Simulation summary

With r2SCAN+rVV10, we obtain for a gain peak (mostly the C-H stretch of CH bonded to two C and Hf) in the infrared difference spectrum (after less before, reacting groups only, field normal to the surface, 20 cm-1 line width) of the step O-H* + HfCp2Me2 → O-Hf(C5H5)2Me* + CH4 on low-cristobalite SiO<sub>2</sub>(101) (single-silanol coverage: 4.9 nm⁻²) (1.6 nm² cell) (remark: such values missed their lab check in r2SCAN+rVV10; the product may have lower forms) a harmonic vibrational frequency of 3237 cm-1.